Langmuir–Hinshelwood step cyclo[CCCHCH(O)CHCH](a) + O(a) → cyclo[CCCCHCH(O)CH](a) + OH(a) over Mo(110) by harmonic transition-state theory on optB88-vdW//rev-vdW-DF2 (remark: the same calculation in rev-vdW-DF2 missed its lab check on barriers) -> log10 k_fwd (s⁻¹ per site, unit coverages) at 200 °C -9.0, log10 k_fwd (s⁻¹ per site, unit coverages) at 300 °C -5.1, log10 k_fwd (s⁻¹ per site, unit coverages) at 400 °C -2.4, log10 of the reverse rate coefficient in s⁻¹ per surface site at 300 °C, for unit coverages of the reacting species 7.2
the reaction CCC(CH3)CO* + O* → CCC(CH2)CO* + OH* on Ru(10-15) by harmonic transition-state theory on RPBE//rev-vdW-DF2 -> log10 k_fwd (s⁻¹ per site, unit coverages) at 200 °C -4.5, log10 k_fwd (s⁻¹ per site, unit coverages) at 300 °C -1.7, log10 k_fwd (s⁻¹ per site, unit coverages) at 400 °C 0.4, log10 of the reverse rate coefficient in s⁻¹ per surface site at 300 °C, for unit coverages of the reacting species 3.5
step in which adsorbed HCOOH and adsorbed Cl react to give adsorbed HCOO and adsorbed HCl on Co(0001) by harmonic transition-state theory on rev-vdW-DF2 (remark: this method missed its lab check on barriers) -> log10 k_fwd (s⁻¹ per site, unit coverages) at 200 °C 4.7, log10 k_fwd (s⁻¹ per site, unit coverages) at 300 °C 6.4, log10 k_fwd (s⁻¹ per site, unit coverages) at 400 °C 7.6, log10 of the reverse rate coefficient in s⁻¹ per surface site at 300 °C, for unit coverages of the reacting species 12.9
Ru(CH3C(CH2)C(CH2)CH2)* → Ru* + CH3C(CH2)C(CH2)CH2* on the Al-terminated RuAl(100) surface by harmonic transition-state theory on RPBE//rev-vdW-DF2 (remark: DFT didn't follow the whole path) -> log10 of the forward rate constant in s⁻¹ at 200 °C -0.2, log10 of the forward rate constant in s⁻¹ at 300 °C 2.3, log10 of the forward rate constant in s⁻¹ at 400 °C 4.0, log10 of the reverse rate coefficient in s⁻¹ per surface site at 300 °C, for unit coverages of the reacting species 7.0
the reaction Al(N(CH3)2)Br2* → Al(N(CH3)2)Br* + Br* on Al-terminated γ-TiAl(110) by harmonic transition-state theory on RPBE//rev-vdW-DF2 -> log10 of the forward rate constant in s⁻¹ at 200 °C 11.1, log10 of the forward rate constant in s⁻¹ at 300 °C 11.4, log10 of the forward rate constant in s⁻¹ at 400 °C 11.6, log10 of the reverse rate coefficient in s⁻¹ per surface site at 300 °C, for unit coverages of the reacting species 10.9, common logarithm of the reaction probability per molecule striking the surface from the gas at 300 °C 0.0
reaction Ni(tmeda)* → Ni(CH3N(CH3)CH2CHN(CH3)CH3)* + H* on Si-terminated NiSi2(111), tmeda: tetramethylethylenediamine by harmonic transition-state theory on RPBE//rev-vdW-DF2 -> log10 of the forward rate constant in s⁻¹ at 200 °C 4.6, log10 of the forward rate constant in s⁻¹ at 300 °C 6.4, log10 of the forward rate constant in s⁻¹ at 400 °C 7.6, log10 of the reverse rate coefficient in s⁻¹ per surface site at 300 °C, for unit coverages of the reacting species 8.9
the reaction SiH2Br* → SiHBr* + H* on Si-terminated C54-TiSi2(111) by harmonic transition-state theory on rev-vdW-DF2 (remark: this method missed its lab check on barriers) -> log10 of the forward rate constant in s⁻¹ at 200 °C 10.3, log10 of the forward rate constant in s⁻¹ at 300 °C 10.7, log10 of the forward rate constant in s⁻¹ at 400 °C 11.0, log10 of the reverse rate coefficient in s⁻¹ per surface site at 300 °C, for unit coverages of the reacting species 8.9
Al(CH3)Cl2* fragmentation step giving AlCl2* + CH3* on an Rh(111) slab by harmonic transition-state theory on r2SCAN+rVV10//rev-vdW-DF2 (remark: the same calculation in rev-vdW-DF2 missed its lab check on barriers; the slab's lower magnetic state isn't used) -> log10 of the forward rate constant in s⁻¹ at 200 °C 11.7, log10 of the forward rate constant in s⁻¹ at 300 °C 11.7, log10 of the forward rate constant in s⁻¹ at 400 °C 11.7, log10 of the reverse rate coefficient in s⁻¹ per surface site at 300 °C, for unit coverages of the reacting species 10.1, common logarithm of the reaction probability per molecule striking the surface from the gas at 300 °C 0.0
reaction Rh(Cp)* → Rh(cyclo[CCHCHCHCH])* + H* on Al/Rh-terminated RhAl(110) by harmonic transition-state theory on rev-vdW-DF2 (remark: this method missed its lab check on barriers) -> log10 of the forward rate constant in s⁻¹ at 200 °C -0.3, log10 of the forward rate constant in s⁻¹ at 300 °C 1.9, log10 of the forward rate constant in s⁻¹ at 400 °C 3.5, log10 of the reverse rate coefficient in s⁻¹ per surface site at 300 °C, for unit coverages of the reacting species 7.5
the reaction SiH2F2* → SiH2F* + F* on Si-terminated IrSi(011) (axes b < a < c) by harmonic transition-state theory on r2SCAN+rVV10//rev-vdW-DF2 (remark: the same calculation in rev-vdW-DF2 missed its lab check on barriers; the path may rise further; only an estimate, as no saddle converged) -> log10 of the forward rate constant in s⁻¹ at 200 °C 7.9, log10 of the forward rate constant in s⁻¹ at 300 °C 8.6, log10 of the forward rate constant in s⁻¹ at 400 °C 9.0, log10 of the reverse rate coefficient in s⁻¹ per surface site at 300 °C, for unit coverages of the reacting species -6.4, common logarithm of the reaction probability per molecule striking the surface from the gas at 300 °C -3.8
the reaction SiH2I2* → SiHI2* + H* on Cu(111) by harmonic transition-state theory on RPBE//rev-vdW-DF2 (remark: an adsorbate has partly split; the barrier may be far too high, as the path may not begin at the reactant's lowest pose; it probably has a faster way to split; only an estimate, as no saddle converged; a reactant or product has no intact minimum) -> log10 of the forward rate constant in s⁻¹ at 200 °C 6.5, log10 of the forward rate constant in s⁻¹ at 300 °C 7.7, log10 of the forward rate constant in s⁻¹ at 400 °C 8.5
the reaction CCHCH2CHCCH2CH2CO* → CCHCH2CHCCHCH2CO* + H* on Ir(111) by harmonic transition-state theory on optB88-vdW//rev-vdW-DF2 (remark: the same calculation in rev-vdW-DF2 missed its lab check on barriers) -> log10 of the forward rate constant in s⁻¹ at 200 °C 3.2, log10 of the forward rate constant in s⁻¹ at 300 °C 5.0, log10 of the forward rate constant in s⁻¹ at 400 °C 6.2, log10 of the reverse rate coefficient in s⁻¹ per surface site at 300 °C, for unit coverages of the reacting species 3.7